Computed values

compound, case, functional, remark, electromechanical coupling kt² [%]
wurtzite GaN with Mg on 25% of the cation sites and Hf on 25% of the cation sites, "stress-free, one quasi-random Ga24Mg12Hf12N48 cell", DFT (LDA), not checked against measurements, 25.0